First-principles data

[HISS] orthorhombic ScGe (Cmcm, No. 63): density of states N(E) averaged over approximately E_F ± 0.2 eV = 0.362 states/eV per atom, average electron speed at the Fermi level = 6.277 10⁵ m/s
[HSE06] hexagonal CoWN2 (P63mc, No. 186) (remark: not the ground state): density of states N(E) averaged over approximately E_F ± 0.2 eV = 0.103 states/eV per atom, near-E_F spin polarization = -37.24 %, maximum atom-resolved spin moment = 2.376 μB
[PBEsol] tetragonal V2Ag3Zn (P4/mmm, No. 123) (remark: not the ground state; doubtful): density of states N(E) averaged over approximately E_F ± 0.2 eV = 1.090 states/eV per atom, directionally averaged bare plasma frequency = 5.276 eV, bare in-plane plasma frequency ω_p,ab = 5.879 eV, ħω_p,c = 3.790 eV, (ρλ)_avg over directions = 7.201 10⁻¹⁶ Ω m², ρλ figure of merit for basal-plane transport = 5.931 10⁻¹⁶ Ω m²
[HSE06] tetragonal Rh2ZnSi (P4/mmm, No. 123), at the lattice parameters of Rh2ZnAl: density of states N(E) averaged over approximately E_F ± 0.2 eV = 0.273 states/eV per atom, average electron speed at the Fermi level = 5.380 10⁵ m/s
[LDA] trigonal HfMo3C2N2 (P-3m1, No. 164): density of states N(E) averaged over approximately E_F ± 0.2 eV = 0.250 states/eV per atom
[LDA] orthorhombic Zr2Ag3Ge (Pmm2, No. 25): density of states N(E) averaged over approximately E_F ± 0.2 eV = 0.383 states/eV per atom
[r2SCAN] NiPtAl2 (P4/mmm): density of states N(E) averaged over approximately E_F ± 0.2 eV = 0.403 states/eV per atom, average electron speed at the Fermi level = 6.835 10⁵ m/s
[PBEsol] cubic TiNiCuAl (F-43m, No. 216), (001) plane strained biaxially by -1%: density of states N(E) averaged over approximately E_F ± 0.2 eV = 0.508 states/eV per atom, average electron speed at the Fermi level = 3.118 10⁵ m/s, strain energy per atom = 1.260 meV/atom, mean in-plane stress σ_∥ (positive = tensile) = -1.531 GPa
[optB86b-vdW] TaPt (Cmcm), +1.5% biaxial strain in the (010) plane: density of states N(E) averaged over approximately E_F ± 0.2 eV = 0.850 states/eV per atom, average electron speed at the Fermi level = 3.289 10⁵ m/s
[vdW-DF-cx+U] orthorhombic EuPd2Pt2Ag (Imm2, No. 44): density of states N(E) averaged over approximately E_F ± 0.2 eV = 0.707 states/eV per atom, near-E_F spin polarization = 13.82 %, maximum atom-resolved spin moment = 6.663 μB
[r2SCAN] tetragonal CdGdPtGe2 (I-4m2, No. 119): density of states N(E) averaged over approximately E_F ± 0.2 eV = 0.225 states/eV per atom, near-E_F spin polarization = -13.73 %, Hill shear modulus = 43.14 GPa, E_VRH = 114.0 GPa, elastic stiffness constant C11 = 157.2 GPa, elastic stiffness constant C12 = 72.46 GPa
[r2SCAN] orthorhombic Ge2Sn5Si (Cmm2, No. 35), (001) plane strained biaxially by -1.5%: density of states N(E) averaged over approximately E_F ± 0.2 eV = 0.065 states/eV per atom, strain energy per atom = 3.815 meV/atom, mean in-plane stress σ_∥ (positive = tensile) = -1.348 GPa
[rMS-RPBEl] trigonal Hf2Zr2C (P-3m1, No. 164): density of states N(E) averaged over approximately E_F ± 0.2 eV = 0.669 states/eV per atom
[HSE06] tetragonal Ta4W (I4/m, No. 87): density of states N(E) averaged over approximately E_F ± 0.2 eV = 0.796 states/eV per atom
[SCAN] tetragonal TiWV2Ge2 (P4mm, No. 99): density of states N(E) averaged over approximately E_F ± 0.2 eV = 0.526 states/eV per atom
[r2SCAN] tetragonal ZrVGa (I4/mmm, No. 139), at the lattice parameters of ZrVSn: density of states N(E) averaged over approximately E_F ± 0.2 eV = 1.122 states/eV per atom
[HISS] orthorhombic Ti4ZnCoN2 (Amm2, No. 38): density of states N(E) averaged over approximately E_F ± 0.2 eV = 0.395 states/eV per atom
[r2SCAN] monoclinic Ta5Ru (C2/m, No. 12), uniaxial strain ∥ [010]: +3%: density of states N(E) averaged over approximately E_F ± 0.2 eV = 0.642 states/eV per atom, strain energy per atom = 9.892 meV/atom, longitudinal stress in uniaxial tension (+) or compression (−) = 6.298 GPa
[LDA] orthorhombic CuZnSb (Cmcm, No. 63) (remark: doubtful): density of states N(E) averaged over approximately E_F ± 0.2 eV = 0.282 states/eV per atom
[PBEsol] monoclinic FeCr2S4 (C2/m, No. 12), (001) plane strained biaxially by -1.6%: density of states N(E) averaged over approximately E_F ± 0.2 eV = 0.631 states/eV per atom, strain energy per atom = 6.607 meV/atom, mean in-plane stress σ_∥ (positive = tensile) = -5.304 GPa
[vdW-DF-C09] hexagonal LaZnGe (P6/mmm, No. 191): density of states N(E) averaged over approximately E_F ± 0.2 eV = 0.701 states/eV per atom
[r2SCAN] rhombohedral Ba2RhPd (R3m, No. 160), +2.25% [1-100] uniaxial strain, lateral dimensions fixed: density of states N(E) averaged over approximately E_F ± 0.2 eV = 0.572 states/eV per atom, average electron speed at the Fermi level = 2.931 10⁵ m/s, strain energy per atom = 3.952 meV/atom, longitudinal stress in uniaxial tension (+) or compression (−) = 1.425 GPa
[r2SCAN] orthorhombic TaMoAu2 (Cmmm, No. 65), at the lattice parameters of TaMoIr2: density of states N(E) averaged over approximately E_F ± 0.2 eV = 0.830 states/eV per atom, average electron speed at the Fermi level = 3.842 10⁵ m/s, directionally averaged bare plasma frequency = 5.635 eV, (ρλ)_avg over directions = 8.094 10⁻¹⁶ Ω m²
[vdW-DF3-opt1] BaPtInSn2 (Imm2): density of states N(E) averaged over approximately E_F ± 0.2 eV = 0.416 states/eV per atom